Simulation summary

fluorinated α-Al2O3(0001), with 15.3 F per nm², ligand transfer F* + Al(CH3)3 → CH3* + AlF(CH3)2, which hands CH3 to a top Al atom (originally bonded to 3 O and 3 F), 1.37 nm² cell by r2SCAN+rVV10 (remark: a surface atom is also pulled from its site; the product has a lower form) -> length of the new C-Al bond in the product 1.91 Å
a-AlF₃, ligand transfer F* + Al(CH3)3 → CH3* + AlF(CH3)2, which hands CH3 to a top Al atom (originally bonded to 5 F), surface unit cell of 1.39 nm² by r2SCAN+rVV10 (remark: one site of one small amorphous model) -> length of the new C-Al bond in the product 1.92 Å